Within HSE06, TiWMoAl in F-43m, no. 216 is found to have a DOS near EF (about ±0.4 eV) of 0.742 states/eV per atom.
MnZnFe4O8 in F-43m, no. 216 was studied in r2SCAN, where its DOS near EF (about ±0.4 eV) equals 0.308 states/eV per atom, its spin polarisation near the Fermi level equals 40.00 % and its highest spin magnetic moment among all atomic sites equals 4.212 μ_B.
Within PBEsol, Pd substituting for Ru (site 1 of 5) in Ru4Ir in P-6m2 (12.5% Pd) is found to have a DOS near EF (about ±0.4 eV) of 0.889 states/eV per atom.
Within PBEsol, a neutral O interstitial in Ir2ZnGa in P4/mmm (32-atom cell) is found to have a DOS near EF (about ±0.4 eV) of 0.339 states/eV per atom.
Within optB88-vdW, Ni3Ti-type TiPt3 (remark: doubtful: the average over energy may be far from the value at the Fermi level itself, and can even change the other way) is found to have a DOS near EF (about ±0.4 eV) of 0.601 states/eV per atom.
Within HSE06, a Cl_O center (next to 4 Ga) in CuGa5O8 in F-43m, no. 216 (1 out of 16) is found to have a DOS near EF (about ±0.4 eV) of 0.026 states/eV per atom, a spin polarisation near the Fermi level of 37.75 %, a total spin magnetic moment of the cell of 0.892 μ_B and a highest spin magnetic moment among all atomic sites of 0.283 μ_B.
A neutral V_Ti center in TiIrAl3 in Pm-3m, no. 221 (supercell size: 30 atoms) was studied in r2SCAN, where its DOS near EF (about ±0.4 eV) equals 0.478 states/eV per atom, its spin polarisation near the Fermi level equals 35.86 %, its total spin magnetic moment of the cell equals 4.979 μ_B and its highest spin magnetic moment among all atomic sites equals 0.763 μ_B.
CrIr4Ru in Amm2, no. 38 was studied in PBEsol, where its DOS near EF (about ±0.4 eV) equals 0.831 states/eV per atom and its energy of mixing ΔE_mix (reference states: CrRu5 and CrIr5, both in space group Amm2) equals -59.19 meV/atom.